Simulation summary

gaseous SeH(NHtBu), name: (tert-butylamido)hydridoselenium
functional: binary-encounter-Bethe (BEB) theory on Hartree-Fock orbitals with an ωB97M-V threshold
remark: not checked against measurements
electron energy at the ionization cross section maximum: 72 eV